According to DD-r2SCANH, K2S3 [Cmc21] has a computed energy band gap of 3.42 eV. At the r²SCAN level, LiCo2Se2 [Cmcm] shows a computed energy band gap of 0.00 eV.